DFT results

crystal & space group & functional & ΔEf [eV/atom] \\
\hline
tetragonal TiTa2Ge2 & No. 127 & PET-MAD-S 1.6 (machine-learned potential) & -0.46 \\